Calculated properties

Formula, Space group, System, Method, Computed bandgap energy [eV]
La2PdNiCu, P21/m, "(010) surface, 4.1 Å film", HSE06, 0.00
SrMgGe3(001) surface, "Cmcm, No. 63", 8.1 Å film, MGGAC, 0.00